According to PBEsol, Ir2Co3Ni (C2/m) (-1.2% uniaxial strain along [001]) has a cell parameter a of 11.04 Å, a b of 2.591 Å, a lattice parameter c of 5.041 Å, a crystallographic density D<sub>x</sub> of 14.62 g/cm³, a ⟨d<sub>NN</sub>⟩ of 2.485 Å and a shortest bond length from Ir to its first coordination sphere of 2.468 Å. At the PET-OMat-S (machine-learned potential) level, LuLa<sub>3</sub>O<sub>6</sub> (Pm) shows an atomic volume of 16.0 A^3/atom.